First-principles data

Calculations on a neutral Ni antisite on the Pt site (Ni_Pt) (next to 12 Ni) in MnPt3Ni8 [P2/m, No. 10] (relative to the pure elements, supercell of 24 atoms) with hybrid DFT (HSE06) (remark: doubtful: it includes the strain energy of another functional's geometry) yield a defect formation energy of 0.38 eV. With DFT (r2SCAN), we obtain for Si substituting for Al (site 3 of 4) in Ca3YAl8 [P3m1] (1 in 24) a lattice constant a of 5.623 Å, a lattice constant c of 9.072 Å, a mean distance from the doped site to its 12 nearest neighbours of 3.027 Å and a change in volume per atom of -0.720 %.